Compound; Space group; Case; Theory; Electron affinity [eV]
Mg2Nb2O7; C2/m; (010) surface, 8.7 Å film; vdW-DF-C09; 3.22